DFT results

formula  space group  system  functional  remark  result
quartz (silica)  P3221  As_Si–H_i complex, spin magnetic moments of 1 and 0 μB in charge states -1 and -2, respectively, metastable in charge state -2  DFT-HSE06  it has rearranged away from the named sites; one charge is never the lowest (negative U); the pair isn't bound at some charges  charge-state transition level (−/2−) referenced to the VBM 7.55 eV; charge-state transition level (−/2−) under the CBM 0.28 eV
manganese atom replacing tungsten next to a missing sulfur atom in a free-standing 2H-WS2 monolayer  -  -  r2SCAN+rVV10 with spin–orbit coupling  such values missed their lab check  charge-state transition level (−/2−) referenced to the VBM 2.40 eV; charge-state transition level (−/2−) under the CBM -0.69 eV; vacuum-referenced (-1/-2) charge transition level -3.32 eV
α-aluminum fluoride  R-3c  As_Al  r2SCAN with HSE06 band edges  an unsure finite-size correction; a charge may not be stable; the host's gap may be too narrow  charge-state transition level (−/2−) referenced to the VBM 8.96 eV; charge-state transition level (−/2−) under the CBM 1.56 eV
interstitial Mo atom in organosilicate glass (SiCOH) with one methyl per three Si atoms  -  mean over the most stable site of each cell  r2SCAN+rVV10 on r2SCAN geometries  not checked against measurements; the glass is a bond-switching model  charge-state transition level (2+/+) referenced to the VBM 2.01 eV; charge-state transition level (+/0) referenced to the VBM 3.53 eV
rutile SnO2  P42/mnm  vacancy of O next to a vacancy of Sn, in its lowest form at each charge  DFT-r2SCAN  not checked against measurements  charge-state transition level (−/2−) referenced to the VBM 1.04 eV; pressure dependence of the (-1/-2) level above EV, d(ET − EV)/dP 7 meV/GPa; pressure coefficient of EC − ε(-1/-2) 47 meV/GPa
isolated yttrium adatom on an unsupported 2H-MoS2 monolayer  -  -  dielectric-dependent range-separated hybrid r2SCAN  such values missed their lab check  charge-state transition level (2+/+) referenced to the VBM 0.83 eV; charge-state transition level (2+/+) under the CBM 1.92 eV; vacuum-referenced (+2/+1) charge transition level -5.83 eV
HfZrO4 (HZO)  Cmmm  Zn_Zr  r2SCAN with HSE06 band edges  the host's gap may be too narrow; the carriers probably lie mostly on the host's atoms  charge-state transition level (3+/2+) referenced to the VBM 0.71 eV; charge-state transition level (3+/2+) under the CBM 4.59 eV
wurtzite ZnO  P63mc  As on Zn's site, in its lowest form at each charge  DFT-r2SCAN  not checked against measurements  charge-state transition level (3+/+) referenced to the VBM 0.67 eV; pressure dependence of the (+3/+1) level above EV, d(ET − EV)/dP -26 meV/GPa; pressure coefficient of EC − ε(+3/+1) 36 meV/GPa
ZB indium phosphide  -  W_i  DD-RSH-CAM  a lower state may be missing; spin-orbit coupling matters here, and is left out; less sure for a partly filled d or f shell; a charge may not be stable; this method missed its lab check  charge-state transition level (4+/3+) referenced to the VBM 0.16 eV; charge-state transition level (4+/3+) under the CBM 1.29 eV
beta-silicon nitride  -  H_i–O_i complex, spin magnetic moments of 1 and 0 μB in charge states 0 and -1, respectively, metastable in charge state 0  DD-r2SCAN  one charge is never the lowest (negative U)  charge-state transition level (0/−) referenced to the VBM 1.71 eV; charge-state transition level (0/−) under the CBM 5.24 eV
c-silicon  -  As_Si–As_Si complex, most stable configuration of each charge state  DFT-HSE06  the pair may not be bound  charge-state transition level (+/0) referenced to the VBM 0.84 eV; pressure dependence of the (+1/0) level above EV, d(ET − EV)/dP -4 meV/GPa; pressure coefficient of EC − ε(+1/0) -13 meV/GPa
α-alumina  R-3c  Zr_Al  G0W0@r2SCAN + r2SCAN relaxation energies  less sure for a partly filled d or f shell; the host's gap may be too narrow; not converged with the cell's size; not checked against measurements  charge-state transition level (+/0) referenced to the VBM 6.86 eV
interstitial metal atom, Ni, in organosilicate low-k dielectric (SiCOH) with [CH3]/[Si] = 2/3  -  mean over the most stable site of each cell  HSE06 on r2SCAN geometries  not checked against measurements; the glass is a bond-switching model  charge-state transition level (2+/+) referenced to the VBM 1.72 eV; charge-state transition level (+/0) referenced to the VBM 4.62 eV; charge-state transition level (0/−) referenced to the VBM 5.47 eV
monoclinic hafnium oxide  P21/c  vanadium substituting for Hf, total magnetic moment 1 μB for q = 0 and 2 μB for q = -1  DD-r2SCAN  -  charge-state transition level (0/−) referenced to the VBM 2.65 eV; charge-state transition level (0/−) under the CBM 3.93 eV
Te vacancy filled by OH in a freestanding 2H-MoTe2 monolayer  -  -  dielectric-dependent range-separated hybrid r2SCAN  the defect holds the carrier little better than the perfect sheet does; such values missed their lab check  charge-state transition level (−/2−) referenced to the VBM 2.16 eV; charge-state transition level (−/2−) under the CBM -0.25 eV; vacuum-referenced (-1/-2) charge transition level -3.24 eV
beta-gallium oxide  -  Ca_Ga, Wyckoff position 4i, 6-fold coordinated by O, average bond length 2.00 Å  DFT-HSE06  a lower state may be missing; the carriers may be the host's own; a charge may not be stable; the host's gap may be too narrow; not checked against measurements  charge-state transition level (+/0) referenced to the VBM 0.34 eV; charge-state transition level (+/0) under the CBM 3.89 eV
4H-silicon carbide  -  Rh_Si, most stable configuration of each charge state  DFT-HSE06  not checked against measurements  charge-state transition level (+/0) referenced to the VBM 1.57 eV; pressure dependence of the (+1/0) level above EV, d(ET − EV)/dP 6 meV/GPa; pressure coefficient of EC − ε(+1/0) -4 meV/GPa
wurtzite aluminum nitride  P63mc  Sn_Al, most stable configuration of each charge state  DFT-HSE06  not checked against measurements  charge-state transition level (+/−) referenced to the VBM 4.52 eV; pressure dependence of the (+1/-1) level above EV, d(ET − EV)/dP 21 meV/GPa; pressure coefficient of EC − ε(+1/-1) 23 meV/GPa
Se vacancy filled by OH in a freestanding 2H-MoSe2 monolayer  -  -  DFT-HSE06  depends on the cell's size; such values missed their lab check  charge-state transition level (0/−) referenced to the VBM 2.01 eV; charge-state transition level (0/−) under the CBM -0.03 eV; vacuum-referenced (0/-1) charge transition level -3.71 eV
trigonal Te  P3121  B on Te's site  DFT-HSE06  an unsure finite-size correction; spin-orbit coupling matters here, and is left out; this method missed its lab check  charge-state transition level (−/3−) referenced to the VBM 0.38 eV; charge-state transition level (−/3−) under the CBM 0.34 eV
Pb2ZrTiO6 (PZT 50/50)  R3m  vanadium substituting for Zr  DFT-HSE06  less sure for a partly filled d or f shell; a charge may not be stable; the carriers may be the host's own; the host's gap is unsure; this method missed its lab check  charge-state transition level (2−/3−) referenced to the VBM 3.17 eV; charge-state transition level (2−/3−) under the CBM 0.76 eV
monoclinic arsenic telluride  -  Ru_i  DFT-HSE06  a lower state may be missing; spin-orbit coupling matters here, and is left out; less sure for a partly filled d or f shell; this method missed its lab check  charge-state transition level (2+/0) referenced to the VBM 0.42 eV; charge-state transition level (2+/0) under the CBM 0.34 eV
isolated molybdenum adatom on an unsupported 2H-WSe2 monolayer  -  -  dielectric-dependent range-separated hybrid r2SCAN  the same atoms are lower as another defect; such values missed their lab check  charge-state transition level (+/0) referenced to the VBM 1.11 eV; charge-state transition level (+/0) under the CBM 1.47 eV; vacuum-referenced (+1/0) charge transition level -4.66 eV
cubic aluminum phosphide  -  F_P  r2SCAN with HSE06 band edges  a charge may not be stable  charge-state transition level (2+/+) referenced to the VBM 1.19 eV; charge-state transition level (2+/+) under the CBM 1.09 eV; charge-state transition level (+/0) referenced to the VBM 1.22 eV; charge-state transition level (+/0) under the CBM 1.06 eV
single H atom adsorbed on a free-standing β-arsenene monolayer  -  -  dielectric-dependent range-separated hybrid r2SCAN  such values missed their lab check  charge-state transition level (+/0) referenced to the VBM 1.28 eV; charge-state transition level (+/0) under the CBM 1.81 eV; vacuum-referenced (+1/0) charge transition level -5.02 eV; charge-state transition level (0/−) referenced to the VBM 2.15 eV; charge-state transition level (0/−) under the CBM 0.94 eV; vacuum-referenced (0/-1) charge transition level -4.15 eV
monoclinic As2Se3  P21/c  interstitial B  DFT-HSE06  a lower state may be missing; this method missed its lab check  charge-state transition level (+/0) referenced to the VBM 1.09 eV; charge-state transition level (+/0) under the CBM 0.97 eV; charge-state transition level (0/−) referenced to the VBM 1.34 eV; charge-state transition level (0/−) under the CBM 0.72 eV
c-boron nitride  -  Cl_N  DFT-HSE06  the host's gap may be too narrow  charge-state transition level (2+/+) referenced to the VBM 4.51 eV; charge-state transition level (2+/+) under the CBM 1.28 eV; charge-state transition level (+/0) referenced to the VBM 5.06 eV; charge-state transition level (+/0) under the CBM 0.73 eV
ZnInGaO4  R3m  K on Zn's site  DD-RSH-CAM  a lower state may be missing; the host's gap may be too wide; this method missed its lab check  charge-state transition level (0/−) referenced to the VBM 2.05 eV; charge-state transition level (0/−) under the CBM 2.42 eV
nitrogen substituting for oxygen in amorphous indium gallium zinc oxide (In:Ga:Zn = 1:1:4)  -  oxygen position formerly bound to one gallium (1.82 Å) and two zinc atoms (1.90, 1.94 Å)  DFT-r2SCAN  a learned potential made the glass; not checked against measurements, and a related check on crystals missed; one site in one model  charge-state transition level (+/−) referenced to the VBM 0.68 eV
HfSiO4  I41/amd  B on Si's site next to a vacancy of O, in its lowest form at each charge  DD-r2SCAN  not checked against measurements  charge-state transition level (+/0) referenced to the VBM 5.60 eV; pressure dependence of the (+1/0) level above EV, d(ET − EV)/dP -1 meV/GPa; pressure coefficient of EC − ε(+1/0) 26 meV/GPa
free-standing 1T-PtSe2 monolayer with P at the Se site  -  -  dielectric-dependent range-separated hybrid r2SCAN  such values missed their lab check  charge-state transition level (+/0) referenced to the VBM 0.46 eV; charge-state transition level (+/0) under the CBM 2.01 eV; vacuum-referenced (+1/0) charge transition level -5.98 eV; charge-state transition level (0/−) referenced to the VBM 1.51 eV; charge-state transition level (0/−) under the CBM 0.96 eV; vacuum-referenced (0/-1) charge transition level -4.93 eV
O_Se in free-standing monolayer GaSe  -  -  r2SCAN+rVV10 with spin–orbit coupling  depends on the cell's size; such values missed their lab check  charge-state transition level (0/−) referenced to the VBM 2.63 eV; charge-state transition level (0/−) under the CBM -0.06 eV; vacuum-referenced (0/-1) charge transition level -3.43 eV; charge-state transition level (−/2−) referenced to the VBM 3.35 eV; charge-state transition level (−/2−) under the CBM -0.78 eV; vacuum-referenced (-1/-2) charge transition level -2.71 eV